Calculated properties

r2SCAN+U predicts that brownmillerite (tetracalcium aluminoferrite) has an E<sub>f</sub> of -2.9 eV/atom. Measurements on it find a formation enthalpy of -5090.3 kJ/mol for Ca4Al2Fe2O10, or -2.931 eV/atom (293 K). DFT (r2SCAN) gives monoclinic OsPdSb<sub>6</sub> (No. 12) a ρ of 8.26 g cm⁻³, a decomposition energy ΔE<sub>d</sub> (compound minus competing phases) of -54 meV atom⁻¹, a cohesive energy per atom of 3.64 eV/atom and a D(E<sub>F</sub>) of 0.01 per eV per atom. DFT (r2SCAN) gives a (10-11)-oriented surface of 8H-silicon carbide (remark: may be polar) a specific surface energy of 3.7 J/m2. In the lab, SiC (phase not stated) shows a mean surface energy of 2.8 J/m² (ceramic). hybrid DFT (HSE06) predicts that rhombohedral PrCuO<sub>2</sub> (No. 166) (remark: 4f levels left out) has a theoretical minimum direct band gap of 3.84 eV and a theoretical energy gap including spin-orbit interaction of 3.68 eV.